zinc orthotitanate (I4̄2d) / r²SCAN / depth of the self-trapped hole's level: 1.09 eV / hole self-trapping energy: 0.31 eV
La₂BC (P2₁/m), (001) facet / r²SCAN / surface energy: 0.5 J/m2
Ti4F15 (P21), (102) surface / r2SCAN+U+rVV10 (remark: perhaps lowered by a distortion) / surface energy: 0.2 J/m2
Al₄Ge₃Sb₄SiO₂₄ (Cmm2) / r2SCAN+rVV10 / density-of-states mass of the electrons: 0.35 mₑ / density-of-states mass of the holes: 1.86 mₑ / electrons' least distance to the next band, among the states near their edge: 0.66 eV / electron mass in the lightest direction: 0.35 mₑ / electron mass in the heaviest direction: 0.37 mₑ / distance from the electrons' edge to the other spin's: 0.00 eV
Sr₂VSbO₆ (Pna2₁) / HSE / theoretical band gap: 3.8 eV
fluorite-type PtAl2 (Fm-3m) / r²SCAN / energy of the cheapest swap of two unlike atoms: 3.32 eV
Lu₂CdSe₄ (Pnma), (201) facet / r2SCAN+rVV10 / surface energy: 0.8 J/m2
B20 PdGa / r²SCAN / density: 9.92 g/cm³ / cohesive energy: 4.13 eV/atom / states at Fermi level: 0.264 per eV per atom
KSb (P2₁/c) / r2SCAN+rVV10 / density: 3.56 g/cm³ / energy above competing phases: -42 meV/atom / cohesive energy: 2.42 eV/atom; vs experiment: density 3.571 g/cm³ (LiAs type, single crystal, X-ray density, X-ray diffraction)
copper aluminum ditelluride (Pna2₁) / a search for surface states (r2SCAN+rVV10) (remark: may differ on a face or cut of like energy) / theoretical part of the gap that surface states fill: 0.39 eV / theoretical reach of filled surface states into the gap: 0.00 eV / theoretical reach of empty surface states into the gap: 0.39 eV
Ba₈HfIr₄Ta₃O₂₄ (Pm3̄m) / r²SCAN / largest atomic moment: 0.15 μB / magnetisation: 0.02 T / size of the spin polarisation at Fermi level: 71 % / lead of parallel spins over the best other order: 6 meV per magnetic atom
Ni26IrPt4AuGe30BSb (Pm) / r²SCAN / theoretical band gap: 0.0 eV
YInS₂ (P6₃/mmc) / r2SCAN+rVV10 / theoretical band gap: 1.1 eV
Ba₂LuH₃O₂ (Cccm) / r²SCAN / volume: 17 Å³/atom
Cm₃O (P3̄m1) / r²SCAN / largest atomic moment: 7.35 μB / magnetisation: 0.00 T / size of the spin polarisation at Fermi level: 0.00 % / lead of parallel spins over the best other order: -28.1 meV per magnetic atom
PtSnSi₂₂O₄₈ (C2/m) / r2SCAN0 / net moment: 0.0 μB/atom
KMnZnAs₂ (I4̄m2) / the study of a magnetic slab (r2SCAN) / rise of the most magnetic element's moment at the face: -0.01 μB
Zr₂W₃Re (P4₃32), (221) facet / r²SCAN / surface energy: 3.3 J/m2
MgZnS2 (Pna21), (010) surface / r²SCAN / surface energy: 0.6 J/m2
KNa₃Ni₈Co₄O₁₆ (Cmmm) / r2SCAN+U+rVV10 / bulk modulus: 188 GPa
TlSr₂Cl₅ (P2₁/c) / HSE / theoretical band gap: 5.2 eV
Li₄Lu₅Zr₁₀N₂₀ (C2/m) / GGA-PBEsol / energy of formation: -1.6 eV/atom
TaSbO4 (Pna21), Zn on Sb's site / r2SCAN, against HSE06's band edges / Zn's acceptor level above the valence-band top: 0.62 eV / defect's deepest level, from the nearer band edge: 0.62 eV
NiAl₃Si₂O₁₀ (Pca2₁) / r²SCAN / volume: 11 Å³/atom
T′-Pr2CuO4 (I4/mmm), (103) surface / r2SCAN+U+rVV10 (remark: 4f levels left out) / ionization energy: 5.6 eV
K2(SH)(SeH) (Pm) / HSE / net moment: 0.0 μB/atom
copper metavanadate (P2₁/c), (201) facet / r²SCAN / ionization energy: 8.4 eV
Li2CdAl4Te8 (C2) / r2SCAN+rVV10 / energy of formation: -0.7 eV/atom
Rh₂CuAuZn₂Ge (I4mm) / r²SCAN / volume: 14 Å³/atom
Cu₃Mg₈SbO₁₂ (P3̄1m) / HSEsol / theoretical band gap with spin-orbit coupling: 2.79 eV / density: 4.12 g/cm³ / energy above competing phases: 37 meV/atom
Li₂MgGeS₄ (I4̄) / r²SCAN / density: 2.37 g/cm³ / energy above competing phases: 2 meV/atom / cohesive energy: 3.77 eV/atom
Al₇TiV₇BO₂₈ (P1) / r2SCANh / theoretical band gap: 1.7 eV